Computed values

thermal ALD of Mo on Mo(110) from MoH2(EtCp)2, then O2, then H2, doses: 10 Pa for 2 s then 100 Pa for 10 s then 100 Pa for 10 s, with 5 s purges / a mean-field microkinetic model on r2SCAN+rVV10//rev-vdW-DF2 (worse than guessing on published processes) (remark: this model missed its lab check; the precursor already loosens a ligand as it lands; the model has no sink for the precursor's carbon, so any that stays limits growth; saturation is unsure, as dense layers rebuild the surface; no growth of Mo, with solid MoO2 favoured; that may be false, as this functional puts deposition too far uphill) / net Mo growth per cycle (100 °C): 0.00 atoms/nm² / net Mo growth per cycle (200 °C): 0.00 atoms/nm²
thermal ALD of MoSi2 on Si-terminated tetragonal MoSi2(112) from Mo((CH3)3CN)2(N(CH3)2)2, then SiH4, then H2, doses: 10 Pa for 2 s then 100 Pa for 10 s then 100 Pa for 10 s, with 5 s purges / a mean-field microkinetic model on optB88-vdW//rev-vdW-DF2 (worse than guessing on published processes) (remark: this model missed its lab check; growth from the precursor alone may be false; the model has no sink for the precursor's carbon, so any that stays limits growth; saturation is unsure, as dense layers rebuild the surface; no growth of MoSi2, with solid Si3N4 favoured; that may be false, as this functional puts deposition too far uphill; not yet steady) / net Mo growth per cycle (100 °C): 0.00 atoms/nm² / net Si growth per cycle (100 °C): 0.0067 atoms/nm² / net Mo growth per cycle (200 °C): 0.0093 atoms/nm² / net Si growth per cycle (200 °C): 0.019 atoms/nm² / net Mo growth per cycle (300 °C): 0.00 atoms/nm² / net Si growth per cycle (300 °C): 0.0094 atoms/nm²
thermal ALD of Mo3Si on Si-terminated Mo3Si(110) using MoBr4, SiCl4 and H2 in sequence, doses: 10 Pa for 2 s then 100 Pa for 10 s then 100 Pa for 10 s, with 5 s purges / a mean-field microkinetic model on rev-vdW-DF2 (worse than guessing on published processes) (remark: this model missed its lab check; growth from the precursor alone may be false; no growth of Mo3Si; that may be false, as this functional puts deposition too far uphill; not yet steady) / net Mo growth per cycle (100 °C): 0.00 atoms/nm² / net Si growth per cycle (100 °C): 0.00 atoms/nm²